Calculations on a zero-bias junction of FE Hf0.5Zr0.5O2(001) (Pca2_1) with Ti-terminated TiN(111) on both sides (8 cation planes thick, ordered alloy, rock-salt TiN strained to fit the film, abrupt single-domain model, polarization counted from cubic fluorite, with Zr in place of all the outermost cations at its top interface, polarized away from the top interface) with RPBE on r2SCAN+rVV10 geometries (remark: not checked against measurements; the film became distorted at an interface) yield a normal component of the electric field within the film (negative if directed against the polarisation) of -3.2 MV/cm.
Calculations on Ba on Hf's site next to a vacancy of O in monoclinic HfO2 in P21/c (on the O site with 3 Hf neighbours at a mean 2.08 Å, net spin 1 μB at charge -1 and 0 μB at charge -2) with hybrid DFT (HSE06) (remark: the host also self-traps holes; such energies were too low in their lab check) yield a vertical emission energy for recombination of a valence band hole with the defect in charge state -2 of 4.21 eV.
Calculations on Rh(CH2CHCH2)3 adsorbed on Rh(111) precovered with 3.8 N per nm² (1.57 nm² cell) with rev-vdW-DF2 yield an adsorbate net charge from Bader charge analysis of 0.37 e, a change in work function due to adsorption of -1.81 eV and a highest-frequency harmonic mode of the adsorbate of 3131 1/cm.
With rev-vdW-DF2, we obtain for solid Ru(C10H18N2P)(C5Me5) (C10H18N2P has SMILES CC(C)(C)c1n[n-]c(C(C)(C)C)p1) (molecular crystal, space group C2/c, 4 formula units per primitive cell) a ρ of 1.389 g/cm³ and a length of the crystallographic unique axis of 8.565 Å.
Calculations on initially bare Si0.5Ge0.5(100), with buckled dimers (p(2×2)), after adsorbing 3.3 O per nm² (1.23 nm² cell) with HSE06//r2SCAN+rVV10 (remark: a rebuilt layer, which a real surface needn't reach; one random arrangement of the alloy; r2SCAN+rVV10 missed its lab check on level shifts) yield an E_VBM − E_vac for the upper half of the slab of -5.61 eV and a lowest unoccupied state in the upper half of the slab, referenced to the vacuum level of -4.43 eV.
With TASK on r2SCAN geometries, we obtain for Fd-3m Ge_(1−x)Mn_x with x = 1.56% (6.8×10²⁰ substitutional Mn atoms per cm³) (periodically doped with neutral impurities, r2SCAN cell parameters from before doping, excluding SOC, CB edge read at the L point) (remark: not checked against measurements; its carriers are neither clearly free nor bound; the valence band edge is ill-defined) a dopant-induced shift ΔE of the lowest-lying sublevel of the majority-spin valence-band edge of -0.620 eV, a spectral wt. (lowest VB-edge sublevel, maj. spin) of 27 %, a shift due to doping of the second-lowest majority-spin level arising from the splitting of the valence band maximum (VBM) of 0.430 eV and a spectral weight of the second-lowest majority-spin level derived from the valence-band edge of 71 %.
Calculations on the aqueous cleavage of the Si-N bond of Si(OSi(OH)3)(OH)2-NHSiH3 (a cluster model of nitride with silica on it) by H2PO4⁻ (3 added explicit waters, c(etchant) = 1 mol/L, along the associative path) with PBE0-D3(BJ)/SMD//B3LYP-D4 (remark: this method missed its lab check) yield a reactant-complex free energy at 25 °C, referenced to the free reactants of -15.8 kJ/mol, a relative Gibbs energy of TS1 (Si-O formation, 25 °C, separated reactants taken as zero) of 31.4 kJ/mol, a Gibbs free energy of the intermediate (adduct) relative to the separated reactants at 25 °C of -11.2 kJ/mol, a ΔG of TS2 vs. separated reactants (Si–N cleavage, 25 °C) of -1.8 kJ/mol and a Gibbs energy ΔG of the post-reactive complex relative to the reactants at infinite separation (25 °C) of -51.4 kJ/mol.
With HISS, we obtain for V_O in a-InGaZnO4 (cooling rate 270 K/ps) (remark: a learned potential made the glass; not checked against measurements) an inter-site standard deviation of the lowest single-step vacancy migration energy, charge +2 of 0.29 eV.
With a mean-field microkinetic model on r2SCAN+rVV10//rev-vdW-DF2 (worse than guessing on published processes), we obtain for thermal ALD of MoSi2 on the Si-terminated MoSi2(10-11) surface of the hexagonal phase, with MoBr4, SiHCl3 and H2 as first, second and third reactants (doses: 10 Pa for 2 s then 100 Pa for 10 s then 100 Pa for 10 s, with 5 s purges) (remark: this model missed its lab check; growth from the precursor alone may be false; some by-products' volatility is assumed; saturation is unsure, as dense layers rebuild the surface; no growth of MoSi2; that may be false, as this functional puts deposition too far uphill) a net areal density of Mo atoms added per cycle at 200 °C of 0.020 atoms/nm² and a net areal density of Si atoms added per cycle at 200 °C of 0.00 atoms/nm².
Calculations on an Au_i center in cubic InP in F-43m (1×10²⁰ cm⁻³ of defects in the +1 charge state, neglecting phonon-carrier scattering) with PBEsol (partly with r2SCAN force constants) + T-matrix and Boltzmann transport (remark: the same calculation in r2SCAN missed its lab check on dopants that give free carriers; the defect's scattering is probably a little low; rough, as an atom is too loosely held to be harmonic) yield a lattice thermal conductivity at 300 K with defect scattering from force-constant changes only (defect mass neglected) of 17.9 W m-1 K-1.
With ωB97M-V/C-PCM//B3LYP-D4 with no outer waters, we obtain for the aqueous equilibrium [CeF(H2O)7]³⁺ + F⁻ ⇌ [CeF2(H2O)7]²⁺ (remark: the same calculation in ωB97M-V/SMD missed its lab check) a log10 of the complex formation constant at 25 °C of 33.1.
With hybrid DFT (HSE06), we obtain for an As_S center in stibnite (Sb2S3) (Wyckoff position 4c, 3-fold coordinated by Sb, mean distance 2.72 Å, elemental reservoirs) (remark: not checked against measurements) a ΔHf (EF = E_VBM + Eg/2) of 1.14 eV, a defect charge state q (EF at midgap) of -1 e and an energy of formation for net charge -1 with the electron chemical potential at the VBM of 2.06 eV.
Calculations on the (10-10) face of β-Si3N4 (4.5 NH2 + 4.5 NH per nm²) after adsorption of 4.5 HF per nm² (cell area 1.32 nm²) with r2SCAN+rVV10 yield a Q_Bader (mean) of added F bound to 1 Si of -0.88 e and a mean F-Si bond length for added F bonded to 1 Si of 1.603 Å.
Calculations on an In atom (bonded to 6 O; 3.91 Å from the defect) at interstitial H (charge +1; as a hydroxyl; nearest metals In at 2.5 Å, In at 2.6 Å, Ga at 2.6 Å, In at 3.0 Å and In at 3.3 Å) in indium gallium oxide (amorphous, 2 In per 1 Ga) with LAK on r2SCAN geometries (remark: such values missed their lab check, which had only other elements; a learned potential made the glass) yield a ¹¹⁵In quadrupolar coupling constant C_Q of 385 MHz.
Calculations on the band of the bend of OH bonded to Hf and Si (one mode per cell) at the reacting site after the step O-HfCl3* + Me2NNH2 → O-HfCl2(NHNMe2)* + HCl (earlier: HfCl4 binds at O-H and loses Cl as HCl) on (101)-oriented alpha-cristobalite SiO2 with 4.9 Q3 Si-OH surface sites per nm² (simulation cell of 1.6 nm²) with r2SCAN+rVV10 (remark: the product may have lower forms) yield a contribution of the assigned motion to the band of 60 %.
With HSE06 on r2SCAN geometries, we obtain for a Zn atom (bonded to 3 O and 1 H; to 4 O without the defect; 1.76 Å from the defect) at an O vacancy with two H 4.3 Å away (charge 0; as two H on metals; the missing O was bonded to 4 In; the metals nearest to the vacant site are In at 2.2 Å, In at 2.7 Å, In at 2.7 Å, In at 2.9 Å and Zn at 3.0 Å) in indium zinc oxide (amorphous, 1 In per 2 Zn) (remark: such values missed their lab check; a learned potential made the glass; includes a lasting rearrangement of the glass) a ⁶⁷Zn NMR quadrupolar coupling parameter C_Q of -24.5 MHz.